{"compound": "Al2 Ge2 K1 La1", "space_group": "Pmm2", "method": "DFT-PBEsol", "E_f [eV per atom]": -0.35}
{"compound": "one-dimensional long-period superstructure PdCu3", "space_group": "P4/mmm", "method": "DFT-r2SCAN", "remark": "doubtful: it includes the strain energy of another functional's geometry", "E_f [eV per atom]": -0.10}
{"compound": "O4 Sn1 Zn3", "space_group": "C2/m", "method": "SevenNet-l3i5 (machine-learned potential)", "E_f [eV per atom]": -1.12}
{"compound": "N6 Ti1 W5", "space_group": "P-31m", "method": "DFT-r2SCAN", "E_f [eV per atom]": -0.53}